Calculated properties

| Compound | Case | Functional | Remark | Result |
|---|---|---|---|---|
| chlorinated (110) face of rutile-phase TiO2 carrying 2.6 terminally bound and 2.6 bridge-bonded chlorine atoms per nm² | etch step *TiCl2 + HCl(g) → *TiCl2-Cl + H (on 1 O) (HCl splitting its H-Cl bond), site with one Ti initially coordinated to four O (1.83, 1.84, 1.96, 2.01 Å) and two Cl (2.47, 2.50 Å), 1.15 nm² surface cell | r²SCAN+rVV10 | includes the strain of a crowded layer; sensitive to the slab's thickness; the saddle covers only a later part of the step | Ti-Cl distance at the transition state (a bond that the reaction forms) 2.85 Å; Cl-H distance at the transition state (a bond that the reaction breaks) 1.39 Å; lower bound on the transition state's imaginary frequency 305 cm-1 |
| bare Ir(111) facet | reaction TiCl3* → TiCl2* + Cl* (further dissociation; following TiCl4 → TiCl3* + Cl*; the grafted Ti is bonded to three Ir of the surface), in-plane supercell area 1.02 nm² | r²SCAN+rVV10 | - | Ti-Cl distance at the transition state (a bond that the reaction breaks) 3.36 Å; lower bound on the transition state's imaginary frequency 55 cm-1 |